Computed values

We ran B3LYP-D4/C-PCM with no outer waters on [Co(C$_5$H$_7$O$_2$)$_2$(H$_2$O)$_2$] (solvent: water) (octahedral, quartet, ligand bound by 4 carbonyl O; ligand, in any protonation state: acetylacetonate) and found that its length of the O–H bond to the most positive H atom is 0.970 Å, its ZPE is 710.4 kJ mol⁻¹ and its coordination number of cobalt is 6.